{"compound": "wurtzite ZnO", "space_group": "P63mc", "system": "N on O's site next to S on O's site, charge 0, spin 1/2, about Cs symmetry, nucleus: Zn with 3 O at 1.96 Å and 1 S at 2.29 Å, 5.22 Å from the atom with the most spin", "method": "r2SCAN on HSE06 geometries", "remark": "the isotropic part lacks core polarization", "isotropic ⁶⁷Zn hyperfine coupling a [MHz]": 1.39, "axial ⁶⁷Zn hyperfine coupling b (A∥ = a + 2b) [MHz]": 1.68}